Computed values

the reaction Ir(EtCp)(cod)* + H* → Ir(cod)* + EtCpH* on Ir(211), EtCpH: 1-ethylcyclopentadiene, cod: 1,5-cyclooctadiene by harmonic transition-state theory on r2SCAN+rVV10//rev-vdW-DF2 (remark: the same calculation in rev-vdW-DF2 missed its lab check on barriers; an adsorbate's ring lies on the surface, and has nearly left its metal; the saddle is only one stage's, and another may be higher; the barrier may be far too high, as the path may not begin at the reactant's lowest pose; DFT didn't follow the whole path) => log10 of the forward rate constant in s⁻¹ (200 °C, per site at unit coverages) -3.2, log10 of the forward rate constant in s⁻¹ (300 °C, per site at unit coverages) -0.3, log10 of the forward rate constant in s⁻¹ (400 °C, per site at unit coverages) 1.8
CH₃CH₂I* → C₂H₅* + I* on Ru(0001) at a MeCp precoverage of 1.9 nm⁻², in-plane cell area 1.59 nm² by harmonic transition-state theory on rev-vdW-DF2 (remark: this method missed its lab check on clean surfaces' barriers; further bonds break past the saddle) => log10 of the forward rate constant in s⁻¹ (200 °C) 12.2, log10 of the forward rate constant in s⁻¹ (300 °C) 12.3, log10 of the forward rate constant in s⁻¹ (400 °C) 12.4, log10 of the backward rate constant in s⁻¹ (300 °C, per site at unit coverages) -1.9
the reaction CHC(O)CHCC* → CCCHC(C)O* + H* on Rh(100) by harmonic transition-state theory on r2SCAN+rVV10//rev-vdW-DF2 (remark: the same calculation in rev-vdW-DF2 missed its lab check on barriers) => log10 of the forward rate constant in s⁻¹ (200 °C) 7.6, log10 of the forward rate constant in s⁻¹ (300 °C) 8.8, log10 of the forward rate constant in s⁻¹ (400 °C) 9.6, log10 of the backward rate constant in s⁻¹ (300 °C, per site at unit coverages) 6.4
reaction Al(CH₃)₂Cl* + RuF₅* → Al(CH₃)₂ClF* + RuF₄* on the Al/Ru-terminated RuAl(110) surface by harmonic transition-state theory on rev-vdW-DF2 (remark: this method missed its lab check on barriers; the path may rise further; only an estimate, as no saddle converged; further bonds break past the saddle) => log10 of the forward rate constant in s⁻¹ (200 °C, per site at unit coverages) 9.1, log10 of the forward rate constant in s⁻¹ (300 °C, per site at unit coverages) 9.6, log10 of the forward rate constant in s⁻¹ (400 °C, per site at unit coverages) 9.9
the reaction CH3OH* → CH3O* + H* on Mo(110) precovered with 5.3 Cl per nm², 1.12 nm² cell by harmonic transition-state theory on r2SCAN+rVV10//rev-vdW-DF2 (remark: the same calculation in rev-vdW-DF2 missed its lab check on clean surfaces' barriers; the layer rearranges into a higher form than its reference, and a lower one may exist) => log10 of the forward rate constant in s⁻¹ (200 °C) 9.7, log10 of the forward rate constant in s⁻¹ (300 °C) 10.3, log10 of the forward rate constant in s⁻¹ (400 °C) 10.8, log10 of the backward rate constant in s⁻¹ (300 °C, per site at unit coverages) -1.8